Formula; Symmetry; System; Functional; Remark; Ionization potential (IP) [eV]; experiment
Ag2ZnSiSe4; I-4; (100) surface, 12.0 Å film; PBE; -; 5.7; -
Na2AgIn3S6; C2/m; (010) surface, 17.0 Å film; HSE06@PBE; -; 5.6; -
fluorite-type SrF₂(110); -; 8.2 Å slab; PBEsol; -; 6.6; SrF2 (Fm-3m): ionisation energy = 10.96 eV (printed as work function, counted from valence band top)
Sb2SeTe2; Pm; sheet, 2 layers; PBE+D3(BJ); doubtful; 5.0; -
GaAs; -; slab cut parallel to the (10-10) plane, roughly 10 Å in thickness, outermost As sites occupied by Sb; HSE06@PBE; doubtful: the step to a band edge, which was taken from another method's bands, may not hold here; 4.4; -
Bi₂Sb₂Se₃Te₃; Cm, monoclinic; two-dimensional (2D) nanosheet, number of layers: 2; r2SCAN+D3(BJ)-ATM; doubtful; 5.7; -
SnGeSb₄Te₈; C2/m, monoclinic; two-dimensional (2D) nanosheet, 1-layer; HSEsol; -; 5.1; -
BeHg₂Zn₂Te₅(11-20); R3m, rhombohedral; 4.4 Å slab; PBE; -; 5.4; -